Computed values

Nb on Zr's site next to Sc on Zr's site in monoclinic ZrO2 [P21/c] (charge -1, spin 1/2, about C1 symmetry, nucleus: O with 1 Nb at 1.96 Å, 1 Sc at 2.11 Å and 1 Zr at 2.12 Å, 1.96 Å from the atom with the most spin) was studied in DFT-HSE06, where its principal ¹⁷O hyperfine value (smallest in size) equals -5.31 MHz, its principal ¹⁷O hyperfine value (middle in size) equals 6.43 MHz, its principal ¹⁷O hyperfine value (largest in size) equals 10.9 MHz and its core-polarization part of the isotropic ¹⁷O hyperfine coupling equals 0.38 MHz.